Computed values

r²SCAN+rVV10 with HSE06 band edges predicts that iron(100) (Im3̄m) deposited on magnesium oxide (100) (Fm3̄m) (remark: this method failed a lab check: a barrier's change between two metals on one substrate) has an electron barrier of 2.21 eV and a hole barrier of 4.48 eV. Experimentally, Fe on MgO has a Schottky barrier for electrons of 3.83 eV (from measured valence offset and MgO gap 7.83 eV, XPS core-level) and a Schottky barrier for holes of 4 eV (insulating MgO film, Fermi level to MgO valence band, XPS core-level).

DFT (r2SCAN) gives tetragonal Y₂ScAlO₆ in No. 77 a strain at the best match to Si(001) that keeps its symmetry of 0.4 %, a smallest cell that fits Si(001) within 2% of 59 Å², a strain at the best simple match to Si(001) that keeps its symmetry of 0.4 % and a strain at the best simple match to Si(001) of 0.4 %.

DFT (r2SCAN) predicts that rocksaline MgMoN₂ has an energy of formation of -1.08 eV/atom.

r²SCAN+rVV10 with HSE06 band edges predicts that copper tantalum sulfide (110) (P4̄3m) covered by cadmium selenide (110) (F4̄3m) has a valence offset (film less substrate) of -0.232 eV and a conduction offset (film less substrate) of -1.69 eV.

r²SCAN+rVV10 with HSE06 band edges predicts that barium oxide (100) (Fm3̄m) covered by potassium fluoride (100) (Fm3̄m) has a valence offset (film less substrate) of -4.00 eV and a conduction offset (film less substrate) of 1.18 eV.

r²SCAN+rVV10 predicts that a film of Ti₃AlN(110) (Pm3̄m) on barium stannate (110) (Pm3̄m), lattice match 2 has a shortest distance across of 1.87 Å and an interface dipole of -0.741 eV.

r²SCAN+rVV10 with HSE06 band edges gives aluminum arsenide (110) (F4̄3m) covered by barium hexafluorotitanate (112̄0) (R3̄m) a valence offset (film less substrate) of -5.93 eV and a conduction offset (film less substrate) of -1.27 eV.

HSE06 + spin-orbit coupling gives the InGaN (In fraction 0.3125)–AlGaN (Al fraction 0.875) heterointerface on a (0001) In₀.₀₆₂₅Ga₀.₉₃₇₅N substrate an electron barrier from the first layer into the second of 1.92 eV, a calculated first layer's gap of 1.96 eV and a calculated second layer's gap of 4.66 eV.

r²SCAN+rVV10 with HSE06 band edges predicts that silver(110) (Fm3̄m) deposited on alumina(011̄2) (R3̄c), lattice match 2 (remark: this method failed a lab check: a barrier's change between two metals on one substrate) has an electron barrier of 3.61 eV and a hole barrier of 4.58 eV. When Ag on Al2O3 is measured, the Schottky barrier for electrons is 2.71 eV (film, 77 K, thermally grown AlOx, 2.5 nm, Fowler-Nordheim tunnelling onset).

r²SCAN+rVV10 with HSE06 band edges gives zirconia(100) (Pca2₁) covered by yttrium nitride (100) (Fm3̄m) a valence offset (film less substrate) of 2.22 eV and a conduction offset (film less substrate) of -2.22 eV.

a dielectric-dependent hybrid + spin-orbit coupling predicts that β-In0.25Ga1.75O3/β-Al1.5In0.5O3 on β-Ga2O3(010) has an electron barrier from the first layer into the second of 1.07 eV, a calculated first layer's gap of 4.85 eV and a calculated second layer's gap of 6.08 eV.

r²SCAN+rVV10 gives the PdI₂O₆ homobilayer (remark: this method failed a lab check: normal stiffness) a normal stiffness of 147 GPa/nm.